compound & symmetry & theory & result \\
\hline
(111)-oriented monoclinic Li2FeAlO4 surface & P2/m & r2SCAN+U & surface energy 0.93 J/m2 \\
hexagonal ZrTe2 & P63mc & r2SCAN+D4 & net magnetic moment 0.00 μB/atom \\
cubic Sc3Sb5O12 & I-43m & HSE06 & calculated band gap 4.05 eV \\
triclinic Sb2SBr4 & P1 & r2SCAN+rVV10 & density 4.62 g/cm³; cohesive energy 2.64 eV/atom \\